Crystal  System  Functional  Remark  Result
methylated amorphous SiO2 (a model of SiOCH), with 2.8 Si-CH3 and 1.4 OH per nm²  reaction OH* + PhPO3H2 → C6H6O3P* + H2O (PhPO3H2 = phenylphosphonic acid), 1.45 nm² cell, gas at 10 Pa  transition-state theory on optB88-vdW//r²SCAN+rVV10  r2SCAN+rVV10 missed its lab check on sticking probabilities; a higher saddle may lie on the way; one patch of a glass that a learned potential made; the slab may have a lower form  log₁₀ of the net reaction rate per surface site (s⁻¹) at 150 °C, side reactions ignored -0.9; log₁₀ of the net reaction rate per surface site (s⁻¹) at 250 °C, side reactions ignored 1.2; log₁₀ of the net reaction rate per surface site (s⁻¹) at 350 °C, side reactions ignored 0.7; log₁₀ of the net reaction rate per surface site (s⁻¹) at 450 °C, side reactions ignored 0.3
a-Si3N4 slab terminated by NH2 (4.3 nm⁻²) and NH (4.3 nm⁻²)  reaction [C6H5O]* + HfCl4 → Cl* + [C6H5O]HfCl3 at a full inhibitor layer of phenol (bound by phenol → C6H5O* + H*; 1.7 per nm²), 1.16 nm² supercell, gas pressure 10 Pa  transition-state theory on rev-vdW-DF2//r²SCAN+rVV10  not checked against measurements; its edge-sharing tetrahedra may be unusually reactive; one patch of a glass that a learned potential made; the slab has a lower form; with estimated vibrations  log₁₀ of the net reaction rate per surface site (s⁻¹) at 150 °C, side reactions ignored -10.5; log₁₀ of the net reaction rate per surface site (s⁻¹) at 250 °C, side reactions ignored -6.0; log₁₀ of the net reaction rate per surface site (s⁻¹) at 350 °C, side reactions ignored -3.9
amorphous Al2O3 with 7.2×10¹⁴ OH/cm²  reaction O-H* + MoCl5 → O-MoCl4* + HCl at a full inhibitor layer of (dimethylamino)dimethyl(3,3,3-trifluoropropyl)silane (bound by SiMe2(C2H4CF3)(NMe2) + H* → SiC5H10F3* + C2H7N; 1.8 per nm²), 1.11 nm² supercell, gas pressure 10 Pa  transition-state theory on rev-vdW-DF2//r²SCAN+rVV10  not checked against measurements; an unconfirmed saddle; one patch of a glass that a learned potential made; the slab has a lower form; with estimated vibrations  log₁₀ of the net reaction rate per surface site (s⁻¹) at 250 °C, side reactions ignored -7.8; log₁₀ of the net reaction rate per surface site (s⁻¹) at 400 °C, side reactions ignored -6.5; log₁₀ of the net reaction rate per surface site (s⁻¹) at 550 °C, side reactions ignored -5.7
bare Ru(0001)  reaction Ru(tmm)(CO)3 → Ru(tmm)(CO)2* + CO* (Ru(tmm)(CO)3 = tricarbonyl(trimethylenemethane)ruthenium) at a full inhibitor layer of p-toluidine (bound by toluidine → C7H8N* + ½ H2; 1.9 per nm²), 1.57 nm² cell, gas at 10 Pa  transition-state theory on rev-vdW-DF2//r²SCAN+rVV10  not checked against measurements; from a constrained structure, not a true saddle; the inhibitors move aside, over an unknown barrier; the top may be a constrained point on the way into the layer; with estimated vibrations  log₁₀ of the net reaction rate per surface site (s⁻¹) at 150 °C, side reactions ignored -12.1; log₁₀ of the net reaction rate per surface site (s⁻¹) at 250 °C, side reactions ignored -10.1; log₁₀ of the net reaction rate per surface site (s⁻¹) at 350 °C, side reactions ignored -8.7
clean (100) surface of TiN  reaction [C4H10O3P]* + Mo(CO)6 → [C4H10O3P]Mo(CO)5* + CO at a full inhibitor layer of butylphosphonic acid (bound by BuPO3H2 → PC4H10O3* + ½ H2; 5.6 per nm²), less one molecule per cell,, 1.78 nm² supercell, gas pressure 10 Pa  transition-state theory on r²SCAN+rVV10  not checked against measurements; from a constrained structure, not a true saddle; its electronic state is in doubt; the final products' energy is unknown; with estimated vibrations  log₁₀ of the net reaction rate per surface site (s⁻¹) at 150 °C, side reactions ignored -40.8; log₁₀ of the net reaction rate per surface site (s⁻¹) at 250 °C, side reactions ignored -33.4; log₁₀ of the net reaction rate per surface site (s⁻¹) at 350 °C, side reactions ignored -28.3
amorphous HfO2 with 6.7×10¹⁴ OH/cm²  reaction O-H* + Hf(OiPr)4 → O-Hf(OiPr)3* + iPrOH (Hf(OiPr)4 = tetraisopropoxohafnium) at a full inhibitor layer of (dimethylamino)trimethylsilane (bound by SiMe3(NMe2) + H* → SiC3H9* + C2H7N; 2.5 per nm²), 1.19 nm² supercell, gas pressure 10 Pa  transition-state theory on optB88-vdW//r²SCAN+rVV10  not checked against measurements; a surface atom is drawn up, over an unknown barrier; crowded by its periodic images; from a constrained structure, not a true saddle; one patch of a glass that a learned potential made; the top may be a constrained point on the way into the layer; with estimated vibrations  log₁₀ of the net reaction rate per surface site (s⁻¹) at 150 °C, side reactions ignored -2.4; log₁₀ of the net reaction rate per surface site (s⁻¹) at 250 °C, side reactions ignored -2.4; log₁₀ of the net reaction rate per surface site (s⁻¹) at 350 °C, side reactions ignored -2.7
bare Cu(111) surface  reaction Ru(tmm)(CO)3 → Ru(tmm)(CO)2* + CO* (Ru(tmm)(CO)3 = tricarbonyl(trimethylenemethane)ruthenium) at a full inhibitor layer of isopropanol (bound by iPrOH → C3H7O* + ½ H2; 3.4 per nm²), 1.48 nm² supercell, gas pressure 10 Pa  transition-state theory on r²SCAN+rVV10  not checked against measurements; from a constrained structure, not a true saddle; the inhibitors move aside, over an unknown barrier; the product can fall back, so it assumes a further step that takes 1 s; the top may be a constrained point on the way into the layer; with estimated vibrations  log₁₀ of the net reaction rate per surface site (s⁻¹) at 150 °C, side reactions ignored -16.8; log₁₀ of the net reaction rate per surface site (s⁻¹) at 250 °C, side reactions ignored -16.1; log₁₀ of the net reaction rate per surface site (s⁻¹) at 350 °C, side reactions ignored -15.6
bare W(110) surface  reaction Hf(NMe2)4 → C8H23HfN4* + H* (by C-H scission; Hf(NMe2)4 = tetrakis(dimethylamido)hafnium) at a full inhibitor layer of 1-hexene (bound by BuCHCH2 → C6H11* + ½ H2; 3.4 per nm²), 1.48 nm² supercell, gas pressure 10 Pa  transition-state theory on rev-vdW-DF2//r²SCAN+rVV10  not checked against measurements; assumes that the H is carried off; the inhibitors move aside, over an unknown barrier; with estimated vibrations  log₁₀ of the net reaction rate per surface site (s⁻¹) at 150 °C, side reactions ignored -16.3; log₁₀ of the net reaction rate per surface site (s⁻¹) at 250 °C, side reactions ignored -14.5; log₁₀ of the net reaction rate per surface site (s⁻¹) at 350 °C, side reactions ignored -13.2
bare Mo(110) surface  reaction [C4H9S]* + MoCp2H2 → H* + [C4H9S]MoH(C5H5)2 (MoCp2H2 = bis(cyclopentadienyl)dihydridomolybdenum) at a full inhibitor layer of butanethiol (bound by BuSH → C4H9S* + ½ H2; 5.9 per nm²), 1.54 nm² supercell, gas pressure 10 Pa  transition-state theory on rev-vdW-DF2//r²SCAN+rVV10  not checked against measurements; a higher saddle may lie on the way; from a constrained structure, not a true saddle; the top may be a constrained point on the way into the layer; with estimated vibrations  log₁₀ of the net reaction rate per surface site (s⁻¹) at 150 °C, side reactions ignored -56.8; log₁₀ of the net reaction rate per surface site (s⁻¹) at 250 °C, side reactions ignored -46.2; log₁₀ of the net reaction rate per surface site (s⁻¹) at 350 °C, side reactions ignored -38.9